LAK on r2SCAN geometries predicts that an In atom (bonded to 5 O; 3.91 Å from the defect) at interstitial H (charge -1; as H on metal; nearest metals Zn at 1.7 Å, Zn at 1.7 Å, In at 3.2 Å, In at 3.2 Å and Zn at 3.5 Å) in amorphous In-Ga-Zn-O (In:Ga:Zn = 2:1:2) (remark: such values missed their lab check, which had only other elements; a learned potential made the glass; usually not the lowest form at this charge) has a ¹¹⁵In nuclear quadrupole coupling constant (C_Q) of 108 MHz.
HISS gives nitrogen on the oxygen site near the interface of a-SiO₂ on a-InGaZnO₄ (0.8 Å into the amorphous InGaZnO4 from interface 1, at a site bonded to 1 Ga + 1 In + 1 Si) (remark: one site in one model; includes a wider rearrangement of the stack; the same calculation in HSE06 missed its lab check) a Hubbard U of the defect level, U_eff, with q = 0 as the middle charge state of 0.68 eV.
GGA-PBEsol predicts that the band of the N-C stretch of CH2 bonded to C and N (mixed with the N-C stretch of CH3 bonded to N; C-C stretch of CH3 bonded to C; the 2nd highest in wavenumber of 3 such; one mode per cell) at the reacting site before the step O-H* + O-Hf(NEtMe)3* → (O)2Hf(NEtMe)2* + HNEtMe (earlier: Hf(NEtMe)4 binds at O-H and loses NEtMe as HNEtMe) on amorphous SiO₂ with 4.1 OH/nm² (1.5 nm² cell) (remark: not checked against measurements; one small patch, and a learned potential made the glass) has an IR intensity per cell from the dynamic dipole normal to the surface of 2.1 km/mol.
harmonic transition-state theory on RPBE//rev-vdW-DF2 gives the surface reaction Ti(CH₃)Cl₃(ad) → Ti(CH₃)Cl₂(ad) + Cl(ad) on the Si termination of C54-TiSi₂(111) in the presence of 5.9 preadsorbed I atoms per nm² (1.36 nm² cell) (remark: the layer has a lower arrangement that the search missed; any barrier to entering the layer is left out; may be too fast, as any rise to the separated fragments isn't counted) a common logarithm of the reaction probability per surface collision from the gas phase at 300 °C, layer blocking not included of -15.0.
RPBE//rev-vdW-DF2 gives the O-transfer step from adsorbed CCHCHO to the Pt(111) surface, CCHCHO* → CHCHC* + O* a reaction barrier measured from the adsorbed reactant of 2.22 eV.
HSE predicts that a Cl–Ga defect pair (Cl_O–Ga_Zr) in monoclinic ZrO₂ [P2₁/c, #14] (charge +1, spin 1/2, on the O site with 3 Zr at a mean 2.09 Å, about C1 symmetry, nucleus: O with 3 Zr at 2.10 to 2.18 Å and 1 O at 2.26 Å, 2.26 Å from the atom with the most spin) (remark: this charge is never the stable one) has a p-orbital spin population in the atom's PAW sphere of 0.265 electrons.
harmonic transition-state theory on RPBE//rev-vdW-DF2 gives the fragmentation SiH₃SiH(a) → SiH₃(a) + SiH(a) on (210)-oriented HfSi with silicon termination (axis convention b < c < a) (remark: an adsorbate has partly split) a log10 of the forward rate constant in s⁻¹ at 200 °C of 5.3, a log10 of the forward rate constant in s⁻¹ at 300 °C of 6.6 and a log10 of the forward rate constant in s⁻¹ at 400 °C of 7.5.
transition-state theory on RPBE with r2SCAN+rVV10's prefactor gives one adsorbed Ge atom on the bare (110) surface of NiAl (remark: the same calculation in r2SCAN+rVV10 missed its lab check on barriers) a rate constant k_hop(25 °C) per path, second easiest direction of 4800 s⁻¹, a rate constant k_hop(100 °C) per path, second easiest direction of 260000 s⁻¹, a rate constant k_hop(250 °C) per path, second easiest direction of 2.4e+07 s⁻¹ and a rate constant k_hop(400 °C) per path, second easiest direction of 3e+08 s⁻¹.
HSE06 on r2SCAN+rVV10 geometries predicts that Sb-doped 2H-WSe₂ (P63/mmc) with 2.08% of Se sites substituted (6.7×10²⁰ cm⁻³) (bulk layered crystal, periodic array of neutral dopants, at the undoped r2SCAN+rVV10 lattice, no spin-orbit coupling) (remark: this method missed its lab check) has an optical effective mass along c of the undoped host in the rigid-band approximation at the same hole concentration of 1.18 m_e and a rigid-band in-plane (⊥ c) optical effective mass of the undoped host at the same hole density of 0.664 m_e.
r2SCAN ΔSCF on r2SCAN+rVV10 geometries predicts that a C atom (in C2H5Zn; bonded to 3 H and C) of the adsorbed product of the step O-H* + ZnEt2 → O-ZnEt* + C2H6 on (OH + H)/Ge(100)-(2×1) (one pair per dimer, all OH on one side of the row) (coverage 0.78 per nm²) (remark: its lab check passed, but had no case like this; the product may have lower forms) has a C 1s core-level binding energy (CLBE, from the surface's pre-adsorption vacuum level, aligned to one measured peak) of 289.40 eV.
G0W0@r2SCAN + r2SCAN+rVV10 relaxation energies gives Pb on the Hf site (Pb_Hf) in 1T-HfS₂ (remark: spin-orbit coupling matters here, and is left out; a lower state may be missing; a charge may not be stable; not converged with the cell's size; not checked against measurements) an ε(0/−) − Ev of 0.85 eV.
r2SCAN with semicore states gives a Zn atom (bonded to 5 O at 1.99 to 2.21 Å) in amorphous indium zinc oxide with an atomic In:Zn ratio of 1:2 (defect-free, quenched sample 7) (remark: such values missed their lab check; a learned potential made the glass) a nuclear quadrupole coupling constant C_Q of ⁶⁷Zn of 11.4 MHz.